First-principles data

| compound | symmetry | case | theory | atomic volume [Å^3/atom] |
|---|---|---|---|---|
| HfZr2CN2 | I4mm | +1.6% biaxial strain parallel to (001) | PW91 | 13 |